First-principles data

[harmonic transition-state theory on RPBE//rev-vdW-DF2] reaction Mo((CH3)3CN)2(N(CH3)2)2* → Mo((CH3)3CN)2(N(CH3)2)* + N(CH3)2* on Mo(110) precovered with 9.1 NH per nm², in-plane cell area 1.75 nm² (remark: it may split as it lands; the layer rearranges into a higher form than its reference, and a lower one may exist; may be too fast, as any rise to the separated fragments isn't counted; the reactant is unbound in this method, so this means little): log10 of the forward rate constant in s⁻¹ at 200 °C = -35.2, log10 of the forward rate constant in s⁻¹ at 300 °C = -27.9, log10 of the forward rate constant in s⁻¹ at 400 °C = -22.8
[harmonic transition-state theory on r2SCAN+rVV10//rev-vdW-DF2] reaction Co(iPr-amd)2* → Co(CH3CH(CH3)NC(CH2)NCH(CH3)CH3)(iPr-amd)* + H* on Si-terminated CoSi2(111), iPr-amd: N,N'-diisopropylacetamidinate (remark: the same calculation in rev-vdW-DF2 missed its lab check on barriers; may be bound too weakly, as this method favours another spin): log10 of the forward rate constant in s⁻¹ at 200 °C = 4.9, log10 of the forward rate constant in s⁻¹ at 300 °C = 6.2, log10 of the forward rate constant in s⁻¹ at 400 °C = 7.2, log₁₀(k_−1/s⁻¹), reverse step, per site with θ = 1 for each reacting adsorbate, T = 300 °C = -2.7, log₁₀ of the surface reaction probability per collision from the gas phase at 300 °C = 0.0
[harmonic transition-state theory on optB88-vdW//rev-vdW-DF2] step in which adsorbed Al(C2H5)2 and adsorbed IrCl(CO)3 react to give adsorbed Al(C2H5)2Cl and adsorbed Ir(CO)3 on Al/Ir-terminated IrAl(110) (remark: the same calculation in rev-vdW-DF2 missed its lab check on barriers; only an estimate, as no saddle converged): log10 of the site-normalized forward rate constant in s⁻¹ at unit coverages, 200 °C = 13.0, log10 of the site-normalized forward rate constant in s⁻¹ at unit coverages, 300 °C = 13.1, log10 of the site-normalized forward rate constant in s⁻¹ at unit coverages, 400 °C = 13.1, log₁₀(k_−1/s⁻¹), reverse step, per site with θ = 1 for each reacting adsorbate, T = 300 °C = 4.7
[harmonic transition-state theory on r2SCAN+rVV10//rev-vdW-DF2] surface reaction Si2H6_ads → SiH3SiH2_ads + H_ads on CoSi(100), Co/Si termination (remark: the same calculation in rev-vdW-DF2 missed its lab check on barriers; the barrier may be too low, as DFT didn't follow the whole path; it probably has a faster way to split; the slab's lower magnetic state isn't used): log10 of the forward rate constant in s⁻¹ at 200 °C = 11.2, log10 of the forward rate constant in s⁻¹ at 300 °C = 11.5, log10 of the forward rate constant in s⁻¹ at 400 °C = 11.8, log₁₀(k_−1/s⁻¹), reverse step, per site with θ = 1 for each reacting adsorbate, T = 300 °C = 7.3, log₁₀ of the surface reaction probability per collision from the gas phase at 300 °C = 0.0
[harmonic transition-state theory on r2SCAN+rVV10//rev-vdW-DF2] NH2N* dissociation into NH2* and N* on the N-terminated ε-TaN(10-11) surface (remark: the same calculation in rev-vdW-DF2 missed its lab check on barriers): log10 of the forward rate constant in s⁻¹ at 200 °C = 8.6, log10 of the forward rate constant in s⁻¹ at 300 °C = 9.5, log10 of the forward rate constant in s⁻¹ at 400 °C = 10.1, log₁₀(k_−1/s⁻¹), reverse step, per site with θ = 1 for each reacting adsorbate, T = 300 °C = -11.5
[harmonic transition-state theory on r2SCAN+rVV10//rev-vdW-DF2] cyclo[C(CHCH3)CHCH(O)CHCH]_ads → cyclo[C(CCH3)CHCH(O)CHCH]_ads + H_ads at the ruthenium (10-11) surface (remark: the same calculation in rev-vdW-DF2 missed its lab check on barriers): log10 of the forward rate constant in s⁻¹ at 200 °C = 9.5, log10 of the forward rate constant in s⁻¹ at 300 °C = 10.2, log10 of the forward rate constant in s⁻¹ at 400 °C = 10.6, log₁₀(k_−1/s⁻¹), reverse step, per site with θ = 1 for each reacting adsorbate, T = 300 °C = 6.6
[harmonic transition-state theory on optB88-vdW//rev-vdW-DF2] the reaction C6H6* → cyclo[CCHCHCHCHCH]* + H* on Ir(211) (remark: the same calculation in rev-vdW-DF2 missed its lab check on barriers): log10 of the forward rate constant in s⁻¹ at 200 °C = 0.6, log10 of the forward rate constant in s⁻¹ at 300 °C = 2.8, log10 of the forward rate constant in s⁻¹ at 400 °C = 4.4, log₁₀(k_−1/s⁻¹), reverse step, per site with θ = 1 for each reacting adsorbate, T = 300 °C = 3.8, log₁₀ of the surface reaction probability per collision from the gas phase at 300 °C = 0.0
[harmonic transition-state theory on r2SCAN+rVV10//rev-vdW-DF2] the reaction Al(CH3CH(CH2)CH3)(N(CH3)2)* → Al(N(CH3)2)* + CH3CH(CH2)CH3* on Al/Sc-terminated Al3Sc(111) (remark: the same calculation in rev-vdW-DF2 missed its lab check on barriers; the barrier may be too low, as DFT didn't follow the whole path): log10 of the forward rate constant in s⁻¹ at 200 °C = -3.2, log10 of the forward rate constant in s⁻¹ at 300 °C = -0.5, log10 of the forward rate constant in s⁻¹ at 400 °C = 1.5, log₁₀(k_−1/s⁻¹), reverse step, per site with θ = 1 for each reacting adsorbate, T = 300 °C = 3.2
[harmonic transition-state theory on optB88-vdW//rev-vdW-DF2] dissociation of adsorbed cyclo[CH(SiH2)CHCHCHCH] into adsorbed Cp and SiH2 on the Si-terminated (10-11) surface of hexagonal MoSi2 (remark: the same calculation in rev-vdW-DF2 missed its lab check on barriers; no saddle was found on the path): log10 of the forward rate constant in s⁻¹ at 200 °C = 7.3, log10 of the forward rate constant in s⁻¹ at 300 °C = 8.8, log10 of the forward rate constant in s⁻¹ at 400 °C = 9.8, log₁₀(k_−1/s⁻¹), reverse step, per site with θ = 1 for each reacting adsorbate, T = 300 °C = 9.3
[harmonic transition-state theory on RPBE//rev-vdW-DF2] reaction COOH* → CO2* + H* on Ru/Si-terminated CsCl-type RuSi(110): log10 of the forward rate constant in s⁻¹ at 200 °C = 2.5, log10 of the forward rate constant in s⁻¹ at 300 °C = 4.3, log10 of the forward rate constant in s⁻¹ at 400 °C = 5.6, log₁₀(k_−1/s⁻¹), reverse step, per site with θ = 1 for each reacting adsorbate, T = 300 °C = -2.1
[harmonic transition-state theory on rev-vdW-DF2] reaction Hf(N(CH3)2)(NH)* → Hf(N(CH3)2)N* + H* on Hf/N-terminated HfN(100) (remark: this method missed its lab check on barriers; the program warned about an electronic state; the barrier may be too low, as DFT didn't follow the whole path): log10 of the forward rate constant in s⁻¹ at 200 °C = 1.3, log10 of the forward rate constant in s⁻¹ at 300 °C = 3.3, log10 of the forward rate constant in s⁻¹ at 400 °C = 4.8, log₁₀(k_−1/s⁻¹), reverse step, per site with θ = 1 for each reacting adsorbate, T = 300 °C = 7.1
[harmonic transition-state theory on r2SCAN+rVV10//rev-vdW-DF2] *MoO2Cl2 → *MoOCl2 + *O on Mo3Si(110) (Si-terminated) (remark: the same calculation in rev-vdW-DF2 missed its lab check on barriers; it probably has a faster way to split): log10 of the forward rate constant in s⁻¹ at 200 °C = 5.9, log10 of the forward rate constant in s⁻¹ at 300 °C = 7.3, log10 of the forward rate constant in s⁻¹ at 400 °C = 8.2, log₁₀(k_−1/s⁻¹), reverse step, per site with θ = 1 for each reacting adsorbate, T = 300 °C = 7.6, log₁₀ of the surface reaction probability per collision from the gas phase at 300 °C = 0.0
[harmonic transition-state theory on r2SCAN+rVV10//rev-vdW-DF2] AlH(hfac)* dissociation to AlH* + hfac* on the (111) face of rhodium, hfac: hexafluoroacetylacetonate (remark: the same calculation in rev-vdW-DF2 missed its lab check on barriers; only an estimate, as no saddle converged; the slab's lower magnetic state isn't used): log10 of the forward rate constant in s⁻¹ at 200 °C = -6.2, log10 of the forward rate constant in s⁻¹ at 300 °C = -2.8, log10 of the forward rate constant in s⁻¹ at 400 °C = -0.4, log₁₀(k_−1/s⁻¹), reverse step, per site with θ = 1 for each reacting adsorbate, T = 300 °C = 9.5
[harmonic transition-state theory on RPBE//rev-vdW-DF2] RhH* → Rh* + H* on the Si-terminated (011) facet of RhSi (MnP structure type, axes b < a < c): log10 of the forward rate constant in s⁻¹ at 200 °C = 7.2, log10 of the forward rate constant in s⁻¹ at 300 °C = 8.3, log10 of the forward rate constant in s⁻¹ at 400 °C = 9.0, log₁₀(k_−1/s⁻¹), reverse step, per site with θ = 1 for each reacting adsorbate, T = 300 °C = 9.2
[harmonic transition-state theory on RPBE//rev-vdW-DF2] surface reaction HCOOH_ads → HCOO_ads + H_ads on single-crystal Co(0001): log10 of the forward rate constant in s⁻¹ at 200 °C = 10.0, log10 of the forward rate constant in s⁻¹ at 300 °C = 10.6, log10 of the forward rate constant in s⁻¹ at 400 °C = 11.0, log₁₀(k_−1/s⁻¹), reverse step, per site with θ = 1 for each reacting adsorbate, T = 300 °C = 5.2, log₁₀ of the surface reaction probability per collision from the gas phase at 300 °C = -5.7
[harmonic transition-state theory on rev-vdW-DF2] the reaction CH3CH(CH3)O* → CH3C(CH3)O* + H* on Si-terminated C54-TiSi2(111) (remark: this method missed its lab check on barriers): log10 of the forward rate constant in s⁻¹ at 200 °C = 0.8, log10 of the forward rate constant in s⁻¹ at 300 °C = 3.0, log10 of the forward rate constant in s⁻¹ at 400 °C = 4.5, log₁₀(k_−1/s⁻¹), reverse step, per site with θ = 1 for each reacting adsorbate, T = 300 °C = 6.7
[harmonic transition-state theory on rev-vdW-DF2] reaction Si2H6* + Cl* → SiH3SiH2* + HCl* on Sc/Si-terminated ScSi(010) (axes c < a < b) (remark: this method missed its lab check on barriers; the program warned about an electronic state; a reactant or product has no intact minimum): log10 of the site-normalized forward rate constant in s⁻¹ at unit coverages, 200 °C = -15.3, log10 of the site-normalized forward rate constant in s⁻¹ at unit coverages, 300 °C = -10.3, log10 of the site-normalized forward rate constant in s⁻¹ at unit coverages, 400 °C = -6.7
[harmonic transition-state theory on r2SCAN+rVV10//rev-vdW-DF2] the reaction Al(N(CH3)3)* → Al* + N(CH3)3* on Al/Ni-terminated NiAl(110) (remark: the same calculation in rev-vdW-DF2 missed its lab check on barriers): log10 of the forward rate constant in s⁻¹ at 200 °C = 0.7, log10 of the forward rate constant in s⁻¹ at 300 °C = 3.0, log10 of the forward rate constant in s⁻¹ at 400 °C = 4.6, log₁₀(k_−1/s⁻¹), reverse step, per site with θ = 1 for each reacting adsorbate, T = 300 °C = 8.3
[harmonic transition-state theory on RPBE//rev-vdW-DF2] the reaction CH2CO* + O* → CHCO* + OH* on Ni(111): log10 of the site-normalized forward rate constant in s⁻¹ at unit coverages, 200 °C = 3.0, log10 of the site-normalized forward rate constant in s⁻¹ at unit coverages, 300 °C = 4.8, log10 of the site-normalized forward rate constant in s⁻¹ at unit coverages, 400 °C = 6.1, log₁₀(k_−1/s⁻¹), reverse step, per site with θ = 1 for each reacting adsorbate, T = 300 °C = 2.8
[harmonic transition-state theory on rev-vdW-DF2] *Al(CH3)F → *Al(CH3) + *F on Al3Ti(110) (Al-terminated) (remark: this method missed its lab check on barriers): log10 of the forward rate constant in s⁻¹ at 200 °C = 7.8, log10 of the forward rate constant in s⁻¹ at 300 °C = 8.8, log10 of the forward rate constant in s⁻¹ at 400 °C = 9.4, log₁₀(k_−1/s⁻¹), reverse step, per site with θ = 1 for each reacting adsorbate, T = 300 °C = 12.0
[harmonic transition-state theory on optB88-vdW//rev-vdW-DF2] reaction TaF5* + Si* → TaF4* + SiF* on Si-terminated TaSi2(10-12) (remark: the same calculation in rev-vdW-DF2 missed its lab check on barriers): log10 of the site-normalized forward rate constant in s⁻¹ at unit coverages, 200 °C = 4.9, log10 of the site-normalized forward rate constant in s⁻¹ at unit coverages, 300 °C = 6.2, log10 of the site-normalized forward rate constant in s⁻¹ at unit coverages, 400 °C = 7.2, log₁₀(k_−1/s⁻¹), reverse step, per site with θ = 1 for each reacting adsorbate, T = 300 °C = 3.0
[harmonic transition-state theory on RPBE//rev-vdW-DF2] the reaction HN(CH3)2* → N(CH3)2* + H* on Si-terminated PtSi(011) (axes b < a < c): log10 of the forward rate constant in s⁻¹ at 200 °C = 5.3, log10 of the forward rate constant in s⁻¹ at 300 °C = 6.6, log10 of the forward rate constant in s⁻¹ at 400 °C = 7.6, log₁₀(k_−1/s⁻¹), reverse step, per site with θ = 1 for each reacting adsorbate, T = 300 °C = 0.3, log₁₀ of the surface reaction probability per collision from the gas phase at 300 °C = -3.6
[harmonic transition-state theory on r2SCAN+rVV10//rev-vdW-DF2] the reaction CH3C* → CH2C* + H* on W(110) (remark: the same calculation in rev-vdW-DF2 missed its lab check on barriers): log10 of the forward rate constant in s⁻¹ at 200 °C = 6.9, log10 of the forward rate constant in s⁻¹ at 300 °C = 7.8, log10 of the forward rate constant in s⁻¹ at 400 °C = 8.4, log₁₀(k_−1/s⁻¹), reverse step, per site with θ = 1 for each reacting adsorbate, T = 300 °C = 6.0